First-principles data

Task: estimate the r²SCAN+U result for LiNi₂O₄ (Imma).
Answer: effective mass of electrons 2.60 m0

Q: What does r²SCAN+rVV10 give for ICl (iodine(I) chloride) (P2₁/c)?
A: The effective mass of electrons is 1.90 m0.

Task: estimate the r²SCAN result for La2Mg3SiP6 (Pnma).
Answer: effective mass of electrons 0.59 m0

Task: estimate the r²SCAN result for CaBeO₂ (P3₁21).
Answer: effective mass of electrons 1.20 m0

Task: estimate the r²SCAN+rVV10 result for β-dipotassium ditelluride (P6₃/mmc).
Answer: effective mass of electrons 0.47 m0

Q: What does r²SCAN+rVV10 give for LiGaSnSe4 (I-4)?
A: The effective mass of electrons is 0.32 m0.

Q: What does r²SCAN+rVV10 give for Cs₂Ti₂S₉ (R3)?
A: The effective mass of electrons is 2.80 m0.

Task: estimate the r²SCAN result for SrGa12O19 (P63mc).
Answer: effective mass of electrons 0.29 m0